Simulation summary

| formula | system | method | remark | result |
|---|---|---|---|---|
| Na-B co-doped wurtzite ZnO with 8.33% Na and 8.33% B on the cation sites | stress-free, one quasi-random Zn40Na4B4O48 cell | PBEsol | not checked against measurements | lattice constant a 3.238 Å; lattice constant c 5.136 Å |
| added carbon atom in amorphous Ta75Si25 | in one cell, at the highest saddle of the easiest endless path, with nearby atoms Si 1.95, Ta 2.04, Ta 2.06, Ta 2.16, Ta 2.46 Å away, without zero-point energy | RPBE on rescaled r2SCAN geometries | not checked against measurements; for H in metallic glasses such barriers are mostly above the measured ones; a learned potential made the glass | activation energy of permeation (per atom, from diamond) 1.13 eV; activation energy of diffusion 2.62 eV |
| amorphous In-Ga-Zn oxide (In:Ga:Zn = 3:1:1) | O atom (bonded to 4 In at 2.11 to 2.52 Å), defect-free, quenched sample 8 | r2SCAN | such values missed their lab check; a learned potential made the glass | quadrupole coupling C_Q of ¹⁷O 3.12 MHz; field-gradient asymmetry η 0.67 |
| product adduct in the gas-phase ligand-exchange reaction of TaH(CH3)2Cl2 with AlH3 to give TaH2(CH3)Cl2 and AlH2(CH3) | singlet | ωB97X-D3(BJ) | - | Ta-C distance (bond that the reaction breaks) 3.76 Å; Ta-C Mayer bond order (bond that the reaction breaks) 0.02; Al-H distance (bond that the reaction breaks) 1.71 Å; Al-H Mayer bond order (bond that the reaction breaks) 0.42; Ta-H distance (bond that the reaction forms) 1.90 Å; Ta-H Mayer bond order (bond that the reaction forms) 0.50 |
| amorphous InZnO_x (In/Zn = 1/3) | O atom (bonded to 1 In and 3 Zn; 3.09 Å from the defect) at two interstitial H from a split H2 (charge 0; as one H on metal and a hydroxyl; the metals nearest to either H are Zn at 1.6 Å, Zn at 1.7 Å, Zn at 2.5 Å, Zn at 2.5 Å and In at 2.7 Å) | r2SCAN | such values missed their lab check; a learned potential made the glass; includes a lasting rearrangement of the glass | quadrupole coupling C_Q of ¹⁷O -2.13 MHz; field-gradient asymmetry η 0.41 |
| Ge–O bond rupture in GeH3-OH on reaction with HF in aqueous medium | 3 further explicit waters, etchant at 1 mol/L, associative path | LC-ωPBE-D3(BJ)/SMD//B3LYP-D4 | this method missed its lab check; no saddle was found, so a constrained structure stands in for it | Gibbs energy of the third transition state relative to the separated reactants (Ge-O breaks, 25 °C) 16.5 kJ/mol |
| wurtzite zinc oxide | nearest-neighbor F_O–Ag_Zn pair, charge +1, spin 1/2, about Cs symmetry, nucleus: Ag with 3 O at 2.05 to 2.14 Å, part of the defect and with the most spin | r2SCAN on HSE06 geometries | transition-metal guests' couplings missed their lab check; the orbital term is left out, and may be large | isotropic ¹⁰⁷Ag hyperfine coupling a 47.2 MHz; axial ¹⁰⁷Ag hyperfine coupling b (A∥ = a + 2b) 22.9 MHz |
| threefold-coordinated Ge defect (bonded to three Ge) to which Cl is added, near the interface of Al2O3 on (001)-oriented Ge | 0.3 Å into the Ge from interface 1, the upper (001) face of Ge against Al2O3 | r2SCAN | one site in one model; includes a wider rearrangement of the stack; the site was built around H, so may be tight; a lower structure may be missing; the passivant also bonds to other atoms; not checked against measurements | binding energy (positive if bound) relative to a free Cl atom (Fermi level at the VBM of Ge) 1.34 eV; binding energy (positive if bound) relative to a free Cl atom (Fermi level at mid-gap of Ge) 1.47 eV; binding energy (positive if bound) relative to a free Cl atom (Fermi level at the CBM of Ge) 1.60 eV |
| Mo substituting for Si near the interface of amorphous SiO2 on single-layer MoS2 | 3.1 Å into the amorphous SiO2 from interface 2, at a site bonded to 4 O | HSE06+D3(BJ) | one site in one model | net spin moment (charge state +1) 1 μB; length of the Mo atom's shortest bond, to O (charge state +1) 1.822 Å; intrinsic atomic orbital (IAO) charge of the Mo atom (charge state +1) 1.86 e; largest Hirshfeld spin of one atom, on Mo (charge state +1) 0.78 μB |
| alpha-quartz silica | nearest-neighbor Na_i–Hf_Si pair, net spin 1 μB at charge 0 and 0 μB at charge -1 | HISS | one charge is never the lowest (negative U); a lower electronic state was found; such values missed their lab check | vertical photoionization energy (electron release from charge -1) 5.54 eV; vertical emission energy if radiative (hole capture at charge -1) 3.44 eV |
| alpha-gallium nitride | nearest-neighbor N_i–H_i pair, net spin 0 μB at charge +2 and 1 μB at charge +1 | HISS + one-dimensional multiphonon theory with HSE06 coupling | the pair isn't bound at some charges; such values missed their lab check badly, and real capture can be far faster | direct multiphonon capture cross-section at 300 K (hole capture at charge +1) 1.7e-20 cm² |
| gas-phase dissociation RhCp(CO)(thf) → Rh(CO)(thf) + Cp | thf: tetrahydrofuran | B2GP-PLYP-D3(BJ)//ωB97X-D3(BJ) | not checked against measurements | bond dissociation energy at 0 K 3.07 eV |
| cubic (B1) AlN with 18.8% Mg on the cation sublattice and 6.25% compensating vacancies on the N sublattice | stress-free, one quasi-random Al39Mg9N45 cell | HSE06 on r2SCAN+rVV10 geometries | this method missed its lab check | computed band gap (counting any defect levels) 2.78 eV |
| prereaction complex for the ligand exchange NbHCl4(g) + AlH3(g) → NbH2Cl3(g) + AlH2Cl(g) | singlet | PW6B95-D3(BJ)//ωB97X-D3(BJ) | not checked against measurements | enthalpy at 298 K relative to the separated reactants -112.6 kJ/mol |
| rutile (titanium dioxide) | Ni_Ti, charge +1, spin 1/2, about C1 symmetry, nucleus: O with 1 Ni at 1.88 Å and 2 Ti at 1.90 to 2.07 Å, 2.62 Å from the atom with the most spin | r2SCAN on HSE06 geometries | this charge is never the stable one; the ground state is unsure; in a test radical the isotropic part was over 25% off the all-electron value | isotropic ¹⁷O hyperfine coupling a -4.07 MHz; axial ¹⁷O hyperfine coupling b (A∥ = a + 2b) -4.35 MHz |
| 3C polytype of SiC (F-43m) with thallium substituting for 6.25% of the carbon at a dopant density of 3.0×10²¹ cm⁻³ | periodic array of neutral dopants, at the undoped r2SCAN lattice, no spin-orbit coupling | r2SCAN | not checked against measurements; the valence band edge is ill-defined | computed mean energy of the second-lowest minority-spin impurity band in the gap (above the valence band edge) 1.56 eV; computed bottom of the second-lowest minority-spin impurity band in the gap (above the valence band edge) 1.19 eV; computed top of the second-lowest minority-spin impurity band in the gap (above the valence band edge) 2.09 eV; filling of the second-lowest minority-spin impurity band in the gap 83 %; share on Tl of the second-lowest minority-spin impurity band in the gap 31 %; share on Tl's neighbors of the second-lowest minority-spin impurity band in the gap 25 % |